Calculated properties

When a (1 1 0)-oriented surface of silver zinc gallium telluride AgZnGaTe₃ (#122) is calculated with r²SCAN, the IP is 5.4 eV. When the åkermanite-type Ba₂MnGe₂O₇ (1 0 1) surface is calculated with r²SCAN, the IP is 3.8 eV.